First-principles data

LDA gives the magnesium nickel telluride MgNi₅Te₆ in P3̄1m (remark: doubtful: it includes the strain energy of another functional's geometry) an energy of mixing from MgTe and NiTe in the P63/mmc structure of 109.4 meV/atom. r²SCAN+D3(BJ) gives P(S) in cinnabar (HgS) in P3₂21 (1/12 substitution) a lattice constant a of 4.172 Å, a lattice constant c of 9.535 Å, a mean distance from the doped site to its 2 nearest neighbours of 2.405 Å and a change in volume per atom of -0.320 %. r²SCAN+SOC predicts that VWIr2 in P4/mmm has a density of states within about 0.4 eV of the Fermi level of 0.750 states/eV per atom. v2-sregTM predicts that Ca3Al2Si2 in Immm has a calculated band gap of 0.0 eV. MACE-MPA-0 (machine-learned potential) predicts that neutral Cᵢ in intermetallic Mg₄Bi₃ in I4̄3d (supercell size: 28 atoms, chemical potential limit: Bi-rich) has a formation energy of 2.7 eV. HSE06 gives Al(Mg) in intermetallic MgPt₆Pd in Fm3̄m (1/4 substitution) a substitution energy of -0.3 eV. HSE06 gives ordered SnSi₂.₅Ge₀.₅C₃ in R3m a density of states within about 0.4 eV of the Fermi level of 0.082 states/eV per atom. HISS predicts that a (001)-oriented surface of intermetallic Rh₄InSn₆ in I4̄2m (thickness t = 4.8 Å) (remark: doubtful: it includes the strain energy of another functional's geometry) has a surface energy of 1.2 J/m². HSE06 gives ordered PbCdSn₂Te₃.₅S₀.₅ in Cm (remark: doubtful: it includes the strain energy of another functional's geometry) a formation energy of -0.3 eV per atom. HSE06 predicts that Au(Si) in CsCl-type RuSi in Pm3̄m (1/16 substitution) has a density of states within about 0.4 eV of the Fermi level of 0.175 states/eV per atom. vdW-DF3-opt2 predicts that a (001)-oriented surface of sodium mercury fluoride Na₂HgF₄ in C2/m (thickness t = 5.1 Å) has an electron affinity of 4.1 eV. r²SCAN+rVV10 gives ordered Cd₀.₈₇₅Hg₀.₁₂₅S in P3m1 a calculated widest gap near the Fermi level of 1.088 eV and a calculated gap between filled and empty levels of 1.088 eV. PET-MAD-S 1.6 (machine-learned potential) gives ordered NbAs₀.₅P₀.₅ in Cm a bulk modulus of 163 GPa. BLYP predicts that a (100)-oriented film of intermetallic LaIrSn₃ (thickness t ≈ 10 Å (ordered-cell indices)) has a density of states within about 0.2 eV of the Fermi level of 0.470 states/eV per atom. r2SCAN predicts that neutral V(Zn) (site 2 of 3) in intermetallic Ag₆Zn₆Sn in C2/m (26-atom supercell, referenced to the pure elements) has a formation energy of 0.6 eV. PBEsol predicts that a (110)-oriented surface of intermetallic RhPt in I4₁/amd (thickness t = 5.4 Å) has a density of states within about 0.2 eV of the Fermi level of 2.055 states/eV per atom. HSE06 predicts that a (001)-oriented surface of cadmium arsenide CdAs₂ in P4₁2₁2 (thickness t = 20.6 Å) has a surface energy of 0.3 J/m². LDA predicts that intermetallic Mg₃TaIr₄ in P4/mmm has a density of states within about 0.4 eV of the Fermi level of 0.254 states/eV per atom. PBEsol gives a (112̄0)-oriented surface of lanthanum lutetium oxide LaLuO₃ in P3m1 (thickness t = 7.5 Å) an ionization potential of 4.2 eV. r2SCAN predicts that neutral V(Ag) in silver indium titanium selenide Ag₃InTiSe₄ in P4̄3m (cell size N_atoms = 36) has a mean outward shift of the defect site's first shell of neighbours of -0.113 Å and a largest shift of a host atom of 0.115 Å. TASK gives ZrVPt6 in P4/mmm a density of states within about 0.4 eV of the Fermi level of 0.695 states/eV per atom, a spin polarisation near the Fermi level of 56.06 % and a largest spin moment on one atom of 2.089 μB. MACE-MPA-0 (machine-learned potential) predicts that Rh3Co4 in R3m has a bulk modulus of 221 GPa. HSE06+D3(BJ) gives Se(S) (site 5 of 6) in zirconium niobium tin sulfide ZrNbSnS₆ in P3m1 (1/24 substitution) a density of states within about 0.4 eV of the Fermi level of 0.191 states/eV per atom. PBEsol predicts that a neutral Cu-on-In antisite in ScCu2InO4 in R-3m (32-atom cell) has a mean outward shift of the defect site's first shell of neighbours of -0.083 Å and a largest shift of a host atom of 0.133 Å. PBEsol0 predicts that Sn(Pb) in lead titanium oxide PbTi₃O₇ in P2₁/m (1/4 substitution) has a calculated widest gap near the Fermi level of 3.339 eV and a calculated gap between filled and empty levels of 3.339 eV. PBEsol predicts that Mg(Na) (site 1 of 2) in sodium lead cadmium chloride Na₂PbCdCl₆ in R3 (1/8 substitution) has a calculated widest gap near the Fermi level of 3.277 eV and a calculated gap between filled and empty levels of 0.000 eV. PBEsol gives a (010)-oriented surface of ordered InP₀.₅Sb₀.₅ in P2₁/m (thickness t = 11.0 Å) a calculated band gap of 0.0 eV. BEEF-vdW gives a freestanding sheet of copper vanadium fluoride CuV₂F₁₂ in P1̄ (2-layer-thick film) an ionization potential of 8.5 eV. HSE06 predicts that AlAs₃B₃N in Amm2 has a hole mass (harmonic mean over directions) of 0.276 m_e. PET-MAD-S 1.6+D3(BJ) (machine-learned potential) predicts that the zinc gallium tin nitride Zn₃Ga₂Sn₃N₈ in P4̄ has a shear modulus (Hill average) of 76.10 GPa, a Young's modulus (Hill average) of 196.7 GPa, an elastic constant C11 of 212.5 GPa, an elastic constant C12 of 131.3 GPa, an elastic constant C13 of 130.6 GPa and an elastic constant C33 of 212.3 GPa. r2SCAN gives Hf substituting for Sr in scheelite-type SrMoO4 in I41/a (1 in 4) a lattice constant a of 5.250 Å, a lattice constant c of 11.45 Å, a mean distance from the doped site to its 8 nearest neighbours of 2.228 Å and a change in volume per atom of -10.36 %. HSE06 gives neutral Sᵢ in calcium tin sulfide Ca₂SnS₄ in Ama2 (28-atom supercell, referenced to the pure elements) a formation energy of 0.8 eV.